Computed values

crystal  space group  method  electronic DOS in a window of about ±0.4 eV centered on the Fermi energy [states/eV per atom]
NbO2  Imma  r2SCAN  0.222
SnTiSe4  P-3m1  rev-vdW-DF2  0.271